HSE06 gives a Zn_i center in Zn4BeS5 [I-4m2] (remark: further charges may be stable) a transition level above valence band (+2/0) of 2.79 eV and a transition level below conduction band (+2/0) of 0.97 eV.